Simulation summary

At the DFT-r2SCAN level, double perovskite LiPr2RuO6 shows an energy offset ΔE to the next same-spin valence band of 0.07 eV.
At the DFT-r2SCAN level, V3AsO9 (space group Cc) shows a second-order elastic constant C11 of 28.6 GPa, a second-order elastic constant C12 of 8.5 GPa, a second-order elastic constant C13 of 2.8 GPa, a second-order elastic constant C22 of 27.0 GPa, a second-order elastic constant C23 of 3.2 GPa and a second-order elastic constant C33 of 11.4 GPa.
At the DFT-r2SCAN level, K3ReO2(CN)4 (space group P-1) shows a mean atoms-in-molecules (AIM) basin volume for K of 21.2 Å³, a mean atoms-in-molecules (AIM) basin volume for Re of 11.6 Å³, a mean atoms-in-molecules (AIM) basin volume for C of 12.3 Å³, a mean atoms-in-molecules (AIM) basin volume for O of 17.6 Å³ and a mean atoms-in-molecules (AIM) basin volume for N of 24.5 Å³.
At the DFT-r2SCAN level, Hf2CSb (space group P63/mmc) shows a V/N of 17.3 Å^3/atom.
According to DFT-r2SCAN, ScFe2B6 (space group Immm) has a mean atoms-in-molecules (AIM) basin volume for Sc of 10.1 Å³, a mean atoms-in-molecules (AIM) basin volume for Fe of 8.8 Å³ and a mean atoms-in-molecules (AIM) basin volume for B of 8.1 Å³.
According to DFT-r2SCAN, VSbO5 (space group C2/c) has a rate of change of the band gap with pressure of 11.4 meV/GPa, a calculated slope of Eg versus the natural logarithm of volume of -0.70 eV, a calculated volume deformation potential of the minimum direct band gap of -0.70 eV and a bulk modulus B of 61.4 GPa.
According to DFT-r2SCAN, Sr3Pt8Sn (space group R3m) has a Sr 4d projected DOS at the Fermi level (states/eV per Sr atom) of 0.24, a Pt 5d projected DOS at the Fermi level (states/eV per Pt atom) of 0.47, a Sn 5s projected DOS at the Fermi level (states/eV per Sn atom) of 0.026 and a Sn 5p projected DOS at the Fermi level (states/eV per Sn atom) of 0.76.
According to r²SCAN+U, CuMg30MnO32 (space group P4/mmm) has an in-plane (ab) hole effective mass of 8.9 m₀.
At the DFT-r2SCAN level, YPt5Ge2 (space group Immm) shows a N(EF) of 0.49 per eV per atom.
According to r²SCAN+rVV10, C24H20Mn3N10O10 (space group P-1) has a V/N of 10.1 Å^3/atom.
At the r²SCAN+rVV10 shifted to the HSE06 gap level, K2RhBr5 (space group Cmcm) shows a refractive index n along [100] at λ = 589 nm of 2.14, a real part of the refractive index for E ∥ b at 589 nm of 2.17 and an index of refraction for c-polarized light (589 nm) of 3.02.
At the DFT-r2SCAN level, Rb2Zr(AsO4)2 (space group P-3) shows an electron effective mass in the ab plane of 0.86 m₀ and an electron effective mass me* along the c direction of 1.7 m₀.
According to DFT-r2SCAN, La3Pd2Sn7 (space group Cmmm) has a Drude plasma frequency of 3.27 eV, a root mean square (RMS) electron velocity on the Fermi surface of 5.69 ×10⁵ m/s, a product of resistivity and mean free path of 28.8 ×10⁻¹⁶ Ω m², an ωp,min of 2.29 eV, a largest principal plasma frequency of 4.00 eV and a resistivity × MFP along the best axis of 19.7 ×10⁻¹⁶ Ω m².
At the DFT-r2SCAN level, CoZnSn (space group P21/m) shows a calculated Eg (with SOC) of 0.00 eV.
According to DFT-r2SCAN, Pt6GaAl (space group P4/mmm) has a magnitude of CQ(Al) of 0.497 MHz and a highest-frequency Al NQR line of 0.149 MHz.
At the r²SCAN+U level, Mn2Pt2O7 (space group Fd-3m) shows a size of the spin moment per manganese atom with spin-orbit interaction included of 3.94 μ_B and a net spin magnetisation including spin-orbit coupling of 8.03 μB per formula unit.